Computed values

SevenNet-0 (machine-learned potential) predicts that Al6IrLa (space group P4/mmm) has a C44 of 22.02 GPa, a Hill-averaged Poisson ratio of 0.377, a polycrystalline longitudinal sound velocity of 4.889 km/s, a transverse acoustic velocity v_T in polycrystalline form of 2.175 km/s and a Debye temperature (elastic) of 271.1 K.